First-principles data

According to DFT-PBEsol, rhombohedral Ga7P3As2Sb2 (space group R3m) has an isotropic shear modulus μ (Hill approximation) of 40.96 GPa, a polycrystalline Young's modulus (Hill) of 102.2 GPa, an elastic stiffness constant C11 of 128.2 GPa, an elastic stiffness constant C12 of 39.67 GPa, an elastic stiffness constant C13 of 33.02 GPa and an elastic stiffness constant C33 of 140.5 GPa.
According to PET-OMat-S (machine-learned potential), monoclinic MgPb2SnTe4 (magnesium lead tin telluride) (space group C2/m) has an isotropic shear modulus μ (Hill approximation) of 20.56 GPa, a polycrystalline Young's modulus (Hill) of 52.85 GPa, a Voigt-Reuss-Hill Poisson ratio ν_VRH of 0.285, a polycrystalline longitudinal sound velocity of 3.171 km s⁻¹, a shear sound speed (polycrystalline) of 1.738 km s⁻¹ and a θD from elastic constants of 180.7 K.
According to PET-OMAD-S (machine-learned potential), rhombohedral GaAu2Sb (gallium gold antimonide) (space group R-3m) (remark: doubtful: it relaxed to a cell whose proportions differ from the given one's by over 8%) has an isotropic shear modulus μ (Hill approximation) of 22.22 GPa, a polycrystalline Young's modulus (Hill) of 62.13 GPa, an elastic stiffness constant C11 of 149.4 GPa, an elastic stiffness constant C12 of 88.92 GPa, an elastic stiffness constant C13 of 89.43 GPa and an elastic stiffness constant C33 of 104.0 GPa.
At the SevenNet-l3i5 (machine-learned potential) level, Rb2TeF4Br2 (space group I4/mmm) shows an isotropic shear modulus μ (Hill approximation) of 3.71 GPa, a polycrystalline Young's modulus (Hill) of 10.17 GPa, an elastic stiffness constant C11 of 21.36 GPa, an elastic stiffness constant C12 of 6.63 GPa, an elastic stiffness constant C13 of 9.55 GPa and an elastic stiffness constant C33 of 22.59 GPa.
At the PET-OMAD-S (machine-learned potential) level, trigonal AlGaAsN (space group P3m1) shows an isotropic shear modulus μ (Hill approximation) of 24.59 GPa, a polycrystalline Young's modulus (Hill) of 67.81 GPa, an elastic stiffness constant C11 of 112.6 GPa, an elastic stiffness constant C12 of 86.70 GPa, an elastic stiffness constant C13 of 60.11 GPa and an elastic stiffness constant C33 of 212.5 GPa.
At the MACE-MPA-0 (machine-learned potential) level, RuPt4 (space group I4/m) shows an isotropic shear modulus μ (Hill approximation) of 97.48 GPa, a polycrystalline Young's modulus (Hill) of 261.6 GPa, an elastic stiffness constant C11 of 383.1 GPa, an elastic stiffness constant C12 of 206.6 GPa, an elastic stiffness constant C13 of 232.2 GPa and an elastic stiffness constant C33 of 375.4 GPa.
At the SevenNet-l3i5 (machine-learned potential) level, SrAlF6 (space group Fm-3m) shows an isotropic shear modulus μ (Hill approximation) of 13.72 GPa, a polycrystalline Young's modulus (Hill) of 37.97 GPa, an elastic stiffness constant C11 of 119.1 GPa, an elastic stiffness constant C12 of 22.02 GPa, an elastic stiffness constant C44 of 3.67 GPa and a Voigt-Reuss-Hill Poisson ratio ν_VRH of 0.384.
According to hybrid DFT (HSE06), hexagonal WAs2 (tungsten arsenide) (space group P63/mmc) has an isotropic shear modulus μ (Hill approximation) of 61.95 GPa, a polycrystalline Young's modulus (Hill) of 160.1 GPa, an elastic stiffness constant C11 of 170.4 GPa, an elastic stiffness constant C12 of 83.14 GPa, an elastic stiffness constant C13 of 89.56 GPa and an elastic stiffness constant C33 of 349.4 GPa.